Simulation summary

We ran DFT-PBEsol on MgBe4SSe4 (I-4m2) (remark: doubtful) and found that its conduction-band effective mass is 0.39 m0. We ran rev-vdW-DF2 on orthorhombic Cd2PbSe3 (Imm2) and found that its conduction-band effective mass is 0.36 m0. We ran HLE17 on rhombohedral SnSrTe2 (R-3m) and found that its conduction-band effective mass is 0.27 m0. We ran WC on PbHg3S4 (I-42m) (remark: doubtful) and found that its conduction-band effective mass is 1.01 m0. When Ga3AlPSb3 (Cm) is calculated with DFT (r2SCAN), the conduction-band effective mass is 0.19 m0. We ran BEEF-vdW on orthorhombic ordered Cs0.5Rb1.5PtH2 (Amm2) and found that its conduction-band effective mass is 0.41 m0. We ran DFT-PBEsol on Fr2Mn2BrCl5 (Amm2) (remark: not the ground state) and found that its conduction-band effective mass is 1.58 m0. When orthorhombic VMg2As3 (Cmc21) is calculated with hybrid DFT (HSE06), the conduction-band effective mass is 0.71 m0. We ran mBEEF on monoclinic BiScK2Te4 (P2/m) and found that its conduction-band effective mass is 0.27 m0. We ran DFT (r2SCAN) on monoclinic ordered Cd0.5Zn0.25Hg0.25Te (Pm) and found that its conduction-band effective mass is 0.07 m0. We ran r²SCAN+D3(BJ) on monoclinic NaPS2 (Cc) and found that its conduction-band effective mass is 0.88 m0. When tetragonal GaCd2NaSe4 (I-42m) is calculated with N12, the conduction-band effective mass is 0.13 m0. When cubic TlIrNbLi (F-43m) is calculated with DFT (r2SCAN), the conduction-band effective mass is 0.38 m0. We ran DFT (LDA) on monoclinic ordered CuZn0.5Cd0.5VO4 (C2/m) (remark: doubtful) and found that its conduction-band effective mass is 7.33 m0. We ran PBEsol+D3 on MgGa2Se4 (P-42m) and found that its conduction-band effective mass is 0.15 m0. When monoclinic KRbFrH3 (C2/m) is calculated with r²SCAN+rVV10 (remark: doubtful), the conduction-band effective mass is 0.50 m0.